tetragonal ordered BeSe0.5Te0.5 [I-42d]; DD-PBE0; computed widest band gap in the vicinity of the Fermi level: 3.092 eV; computed ε(lowest unoccupied) − ε(highest occupied): 3.092 eV
hexagonal O11 Sr1 Ta4 [P6_322]; optB86b-vdW (remark: doubtful: it includes the strain energy of another functional's geometry); formation energy from the elements: -3.2 eV/atom
trigonal ordered Ta0.5Nb0.5W2 [P-3m1], (10-10) facet, 11.7 Å film; DFT-LDA (remark: doubtful); near-Fermi-level density of states (DOS, window half-width ≈ 0.2 eV): 0.697 states/eV per atom
hexagonal Mo1 Pt5 [P-62m]; PET-OMat-S (machine-learned potential); lowest optical phonon frequency at Γ (imaginary shown as negative): 63.13 cm^-1